Simulation summary

KCdP (P-6m2) was studied in PBEsol+D3(BJ), where its harmonic average of the effective mass of holes over crystal directions equals 0.196 m₀. Within r²SCAN, Sr2CuInO3S (P4/nmm) is found to have a harmonic average of the effective mass of holes over crystal directions of 1.148 m₀. Within HISS, CuAlF6 (R-3) (remark: doubtful) is found to have a harmonic average of the effective mass of holes over crystal directions of 3.681 m₀. Cs4Cd2Se3S (Cm) was studied in r2SCAN+D3(BJ)-ATM (remark: doubtful), where its harmonic average of the effective mass of holes over crystal directions equals 1.724 m₀. strontium orthoplumbate (Sr2PbO4) (P2_1/m) was studied in r²SCAN (remark: doubtful), where its harmonic average of the effective mass of holes over crystal directions equals 3.143 m₀. Within PBEsol, Cd2Zn5S4Se3 (R3m) is found to have a harmonic average of the effective mass of holes over crystal directions of 0.386 m₀, a shear modulus (VRH average) of 25.17 GPa, a polycrystalline Young's modulus (Hill) of 66.99 GPa, an elastic constant C11 of 99.20 GPa and an elastic constant C12 of 49.67 GPa. Within r2SCAN+rVV10, ScGe2SbSe2S3 (Cm) (remark: doubtful) is found to have a harmonic average of the effective mass of holes over crystal directions of 0.211 m₀. NaRhTe2 (R-3m) was studied in r²SCAN, where its harmonic average of the effective mass of holes over crystal directions equals 0.622 m₀. FrLi3S2 (P-3m1) was studied in PBEsol, where its harmonic average of the effective mass of holes over crystal directions equals 2.463 m₀, its shear modulus (VRH average) equals 4.10 GPa, its polycrystalline Young's modulus (Hill) equals 10.58 GPa, its elastic constant C11 equals 15.63 GPa and its elastic constant C12 equals 7.62 GPa. Within PBEsol, Ca2SnSiAs4 (I-4) is found to have a harmonic average of the effective mass of holes over crystal directions of 0.266 m₀. Within r2SCAN+D3(BJ), CdSnS3 (R-3) is found to have a harmonic average of the effective mass of holes over crystal directions of 0.806 m₀. Cs2CaGeCl6 (Fm-3m) was studied in r²SCAN, where its harmonic average of the effective mass of holes over crystal directions equals 1.091 m₀. Within r2SCAN+D3(BJ)-ATM+SOC, YVS4 (P-1) (remark: doubtful) is found to have a harmonic average of the effective mass of holes over crystal directions of 1.600 m₀. Tl3In2P3S3 (Pmm2) was studied in MS1, where its harmonic average of the effective mass of holes over crystal directions equals 0.205 m₀ and its ΔE_mix vs. Pmm2 In5P3S3 and Pmm2 Tl5P3S3 equals 9.364 meV atom⁻¹. Within r2SCAN+D3(BJ), GeInSbSe (P3m1) is found to have a harmonic average of the effective mass of holes over crystal directions of 0.204 m₀. MgHgSi2Sb4 (I-4) was studied in PBEsol (remark: doubtful: the gap is so narrow that the bands may be inverted), where its harmonic average of the effective mass of holes over crystal directions equals 0.074 m₀. Within vdW-DF-C09, Ba4SbCl5 (Immm) (remark: doubtful) is found to have a harmonic average of the effective mass of holes over crystal directions of 0.519 m₀. Within v2-sregTM, KIrS2 (P6_3/mmc) is found to have a harmonic average of the effective mass of holes over crystal directions of 1.013 m₀. Within r²SCAN, CdAlSiN3 (P2_1) is found to have a harmonic average of the effective mass of holes over crystal directions of 1.125 m₀. Within r²SCAN, LaYCN2O2 (P3m1) (remark: doubtful) is found to have a harmonic average of the effective mass of holes over crystal directions of 2.174 m₀. SbAs3O2S4 (Cm) was studied in rVV10 (remark: doubtful), where its harmonic average of the effective mass of holes over crystal directions equals 1.110 m₀. Within rev-vdW-DF2, LiIBr2 (P63/mmc) is found to have a harmonic average of the effective mass of holes over crystal directions of 1.075 m₀, an elastic constant C11 of 24.66 GPa, an elastic constant C12 of 8.78 GPa, an elastic constant C13 of 11.09 GPa and an elastic constant C33 of 93.73 GPa. Within PBEsol, K2In2SiGe3O12 (P1) (remark: doubtful) is found to have a harmonic average of the effective mass of holes over crystal directions of 4.396 m₀. Within revTPSS, GaBi3Se3Te3 (Pm) (remark: doubtful: the gap is so narrow that the bands may be inverted) is found to have a harmonic average of the effective mass of holes over crystal directions of 0.295 m₀.